Within B3LYP-D4/C-PCM with no outer waters, [MoO3(C6H4O2)]²⁻(aq) (distorted trigonal bipyramidal, singlet, ligand bound by 2 phenolic O; ligand, in any protonation state: catecholate) is found to have a zero-point energy (ZPE) of 250.1 kJ mol⁻¹ and a coordination number of the Mo center of 5. Mg-doped m-ZrO2 (P21/c), 3.12 cat% Mg, with 1.56% compensating O vacancies (clamped to the polar phase's (111) plane at +3% biaxial strain, in its own lowest orientation, one quasi-random Zr31MgO63 cell) was studied in HSE06 on r2SCAN+rVV10 geometries (remark: not checked against measurements; the polar phase is strongly distorted), where its E_HOMO − E_HOMO(polar Pca2_1 film), anion-aligned equals -0.17 eV and its conduction band minimum relative to that of the polar Pca21 film (aligned at the anions) equals -0.18 eV. Within LAK on r2SCAN geometries, an O atom (bonded to 3 Ga; 1.85 Å from the defect) at interstitial H (charge +1; as a hydroxyl; nearest metals Ga at 2.3 Å, Zn at 2.4 Å, Ga at 2.5 Å, Zn at 2.7 Å and Ga at 2.9 Å) in amorphous phase of In-Ga-Zn-O with 1:2:1 cation stoichiometry (remark: such values missed their lab check; a learned potential made the glass; the sign means little, as η is near 1) is found to have a ¹⁷O quadrupolar coupling constant C_Q of -4.22 MHz. Within r2SCAN+rVV10, the reaction Mg-O + H2O → Mg-OH + H-O of one molecule with one Mg-O bond in amorphous CaMgSi2O6 (at one 2.01 Å bond picked as typical, with the attacked Mg bonded to 6 O, and the leaving O to 1 Si, 2 Mg and 1 Ca at angles of 100°, 110° and 126° to the bond, in the product) (remark: a learned potential made the glass; other bonds change too; the attacked bond doesn't fully break) is found to have a q_Bader(attacked Mg) of 1.67 e, a net Bader charge on the departing O of -1.53 e, a net Bader charge on the reacting molecule's O of -1.40 e and a net Bader charge on the transferring H of 0.64 e. Ge-H scission by F⁻(aq) (SiGe model cluster: GeH2(SiH3)-H) (3 further explicit waters, etchant at 1 mol/L, direct path with no adduct) was studied in r2SCAN-D4/SMD//B3LYP-D4 (remark: this method missed its lab check; the change with temperature is unreliable; ωB97M-V's barriers for Ge and SiGe are far above those from measured etch rates), where its log10 k (Eyring, per bond, k in s⁻¹, 80 °C, 1 M etchant) equals -12.7. An O atom (bonded to 1 H at 0.99 Å, 1 Ga at 1.96 Å, 1 Zn at 2.24 Å and 1 In at 2.47 Å; bonded to the added H; 4.0 Å into the amorphous InGa3Zn2O8 from the interface) at W on Ga's site with added H (charge +4; 2.8 Å into the amorphous InGa3Zn2O8 from the interface) in a stack of a-Al2O3/a-InGa3Zn2O8 stack was studied in r2SCAN ΔSCF on HSE06 geometries (remark: atoms' shifts narrowly missed their lab check; one small model of the interface; includes a wider rearrangement of the stack; a lower structure may be missing), where its O 1s BE shift (reference: mean peak position inside the amorphous InGa3Zn2O8, defect absent) equals 1.78 eV. Within TASK, GaCuZr [P63/mmc] (remark: not checked against measurements; the lattice has imaginary phonons at 295 K in one or more functionals) is found to have an a-axis ρ₀λ figure of merit in the constant-mean-free-path approximation of 12.0 ×10⁻¹⁶ Ω m², a ρ₀λ product along c (constant mean free path approximation) of 9.06 ×10⁻¹⁶ Ω m² and a direction-averaged ρ₀λ product (constant mean free path approximation) of 10.8 ×10⁻¹⁶ Ω m². the reaction CH3NC(CH3)NCH* + O* → CH3NC(CH3)NC* + OH* on Ru(0001) was studied in rev-vdW-DF2 (remark: this method missed its lab check), where its Ea relative to separately adsorbed reactants equals 1.76 eV. Within r2SCAN + T-matrix and Boltzmann transport, P on N's site in β-Si3N4 [P63/m] (6h N site, charge +1, 1 unpaired electron, no free-carrier scattering, averaged over directions) (remark: this method missed its lab check on dopants that give free carriers; the defect's scattering is probably a little low; leaves out scattering by the defect's spin or reorientation; this method makes the pure crystal's conductivity far too high; a defect's relative effect may be much too large) is found to have a critical defect density nc for a 10% loss of lattice thermal conductivity (LTC) at 300 K of 3.4e+18 per cm³ and a critical defect density nc for a 50% loss of lattice thermal conductivity (LTC) at 300 K of 5e+19 per cm³. free-standing monolayer h-BN with a Stone-Wales defect and one adsorbed Ta atom (where it lands from above) was studied in r2SCAN+rVV10 (remark: the atom heals the defect), where its Ta Bader charge equals 0.76 e, its Hirshfeld magnetic moment of Ta equals 2.56 μB, its N↑ − N↓ equals 3 μB, its shortest Ta-N distance equals 2.19 angstrom and its shortest Ta-B distance equals 2.25 angstrom. an O vacancy near the interface of SiO2 on 4H-SiC(11-20) (0.6 Å into the amorphous SiO2 from interface 1) was studied in HSE06 (remark: one site in one model; shallow levels aren't counted), where its thermodynamically stable charge state with EF at the 4H-SiC valence band maximum equals 2 e and its q(EF = EC), 4H-SiC equals 0.00 e. Within PBEsol, platinum cluster (n = 4) on a bare GaN(10-10) substrate (lowest form found, unreacted with the surface) (remark: the same calculation in r2SCAN+rVV10 missed its lab check; the program warned about an electronic state) is found to have a cohesive energy per atom of the adsorbed cluster, including its bonding to the surface, vs. free atoms (positive = bound) of 5.05 eV. N(CH3)2 transfer from adsorbed Al(N(CH3)2)(Cp) to the Al/Co-terminated CoAl(110) surface leaving adsorbed Al(Cp) was studied in harmonic transition-state theory on r2SCAN+rVV10//rev-vdW-DF2 (remark: the same calculation in rev-vdW-DF2 missed its lab check on barriers; the slab's lower magnetic state isn't used), where its log10 of the forward rate coefficient in s⁻¹ at 200 °C equals -2.0, its log10 of the forward rate coefficient in s⁻¹ at 300 °C equals 0.8, its log10 of the forward rate coefficient in s⁻¹ at 400 °C equals 2.7 and its log10 of the reverse rate coefficient in s⁻¹ per surface site at 300 °C, for unit coverages of the reacting species equals 4.1. Within r2SCAN, heavily magnesium-doped GaN (P63mc, 6.25% of the gallium replaced, 2.7×10²¹ dopant atoms/cm³) (periodic array of neutral dopants, at the undoped r2SCAN lattice, no spin-orbit coupling) (remark: not checked against measurements) is found to have a calculated EC − EV of the undoped host of 2.327 eV. The reaction OH* + iPrOH → OiPr* + H2O (iPrOH = isopropanol) on a-SiO2 (4.1 OH/nm²) (1.45 nm² cell, gas at 10 Pa) was studied in transition-state theory on rev-vdW-DF2//r2SCAN+rVV10 (remark: this method missed its lab check on sticking probabilities; one patch of a glass that a learned potential made; the slab has a lower form), where its Arrhenius activation energy referenced to the adsorbed state at 250 °C equals 1.29 eV, its decadic logarithm of the rate coefficient in s⁻¹ for reaction out of the adsorbed state at 250 °C equals -0.9, its log10 of the rate constant of the reverse reaction in s⁻¹ at 250 °C equals 5.9 and its log10 of the reaction probability per surface collision at 250 °C equals -9.0. Within rev-vdW-DF2, a single F dopant replacing a host atom 3.9 Å under the Pd(100) surface is found to have a perpendicular height of fluorine measured from the outermost atoms of the clean surface of -3.99 angstrom, an off-centre displacement of the fluorine atom of 0.11 angstrom, a minimum F–Pd interatomic distance of 2.67 angstrom, a Bader charge of the fluorine atom of -0.66 e and a maximum host-atom displacement Δr_max of 0.06 angstrom. Within PBEsol ΔSCF on r2SCAN+rVV10 geometries, a C atom (in C2H6Ga; bonded to 3 H and Ga; one of 2 alike) of reacted GaMe3 (split into C2H6Ga (on Ge) and CH3 (on Ge)) on Ge(100)-p(2×2) (clean, buckled dimers) (coverage 0.78 per nm²) (remark: not checked against measurements; other products may be lower) is found to have a C 1s core-level shift relative to C bonded to 3 H and Ga in gas-phase GaMe3 of -1.00 eV. gaseous Ti(iBu)(OMe)3 was studied in PBE0-D3(BJ), where its r(Ti-C) between the central atom and the ligand equals 2.091 angstrom, its r(Ti-O) between the central atom and the ligand equals 1.782 angstrom, its intrinsic atomic orbital charge on the central Ti equals 1.43 e and its q(Ti) of the central atom from Bader analysis equals 2.20 e. Within PBEsol ΔSCF on r2SCAN+rVV10 geometries, a surface Zn atom (bonded to 3 O, and to Cl of the adsorbate; 0.9 Å below the adsorbate-free surface's top heavy atom) beside intact adsorbed TaCl5 on a-InGaZnO4 (6.9 OH/nm²) (coverage 0.86 per nm²) (remark: its lab check passed, but had no case like this; one small patch, and a learned potential made the glass; the surface is metastable, as it has a lower form; its calibration, in a metal, may not carry over; at best metastable, as a reacted form is lower; a bond of the surface opens) is found to have a Zn 2p3/2 BE (vs. E_vac of the adsorbate-free surface, one-point calibration to experiment) of 1026.18 eV. Within rev-vdW-DF2, AlHCl2* → AlCl2* + H* on Al/Ir-terminated IrAl(110) (remark: this method missed its lab check; a bond is so stretched that an adsorbate may be little more than its pieces) is found to have an intrinsic activation energy of the surface step, from the adsorbed reactant of 0.19 eV. Ni_i in a-SiN:H ([H] = 20 at.%) (charge 0, mean over cells) was studied in PBEsol on r2SCAN geometries (remark: not checked against measurements; the glass is a bond-switching model), where its barrier for 10 Å migration out of its deepest site equals 2.12 eV. gaseous MnCl(CO)4 (name: tetracarbonylchloromanganese) was studied in ωB97X-D3(BJ), where its largest C–Mn–Cl bond angle equals 135 degrees. Within rev-vdW-DF2, C atom adsorbed on the Hf/N-terminated (100) surface of HfN (remark: the program warned about an electronic state) is found to have a Bader charge on the adsorbate (net) of -0.72 e, a work function change upon adsorption at one adsorbate per 1.03 nm² of 0.31 eV and a highest harmonic wavenumber of the adsorbate of 774 1/cm. An In atom (neighbours O at 2.08, 2.10, 2.13 and 2.20 Å; nearest metal Ga at 3.16 Å; 2.15 Å from the defect) at an O vacancy (charge +1; the missing O was bonded to 1 In and 2 Ga; nearest metals Ga at 1.7 Å, In at 2.1 Å, Ga at 2.5 Å, In at 3.1 Å and Ga at 3.6 Å) in amorphous In-Ga mixed oxide with a molar In-to-Ga ratio of 1:2 was studied in LAK on r2SCAN geometries (remark: a learned potential made the glass; this form is never the stable one in HSE06), where its s-projected atomic spin population (PAW sphere) equals 0.047 electrons, its α minus β p-electron population in the atom's PAW sphere equals 0.046 electrons and its spin-up minus spin-down d occupation in the atom's PAW sphere equals 0.009 electrons.